Simulation summary

formula  space group  system  functional  remark  result
Cu3HgAl8  Pm-3m, No. 221  -  r2SCAN meta-GGA  doubtful  near-Fermi-level density of states (DOS, window half-width ≈ 0.4 eV) 0.266 states/eV per atom; ΔE_mix vs. Fm-3m HgAl2 and Fm-3m CuAl2 -1.941 meV atom⁻¹
Mg2NiPd3Al2  I4mm, No. 107  -  WC  -  near-Fermi-level density of states (DOS, window half-width ≈ 0.4 eV) 0.403 states/eV per atom
rock-salt GaP  -  -  DFT-LDA  -  near-Fermi-level density of states (DOS, window half-width ≈ 0.4 eV) 0.463 states/eV per atom; highest Γ-point phonon frequency of the simulation cell 277.8 cm^-1
Y4HfZrN6  C2/m  -3.6% biaxial strain in the (001) plane, other dimensions held  HSEsol+SOC  -  near-Fermi-level density of states (DOS, window half-width ≈ 0.4 eV) 0.147 states/eV per atom; energy difference ΔE with respect to the unstrained lattice 61.12 meV atom⁻¹; average in-plane stress (tensile positive) -22.43 GPa
Fe2AgAl3  P4/mmm, No. 123  -  r2SCAN meta-GGA  -  near-Fermi-level density of states (DOS, window half-width ≈ 0.4 eV) 0.665 states/eV per atom; electron spin polarization in an energy window around E_F -57.47 %; largest on-site spin moment 0.586 μ_B
TiCrC  P4/nmm, No. 129  -  r²SCAN+rVV10  -  near-Fermi-level density of states (DOS, window half-width ≈ 0.4 eV) 0.317 states/eV per atom
In8SnPb  C2/m  -  r²SCAN+SOC  -  near-Fermi-level density of states (DOS, window half-width ≈ 0.4 eV) 0.445 states/eV per atom
ZrNbGe  I4/mmm, No. 139  -  GGA-PBEsol  -  near-Fermi-level density of states (DOS, window half-width ≈ 0.4 eV) 0.533 states/eV per atom; highest Γ-point phonon frequency of the simulation cell 293.6 cm^-1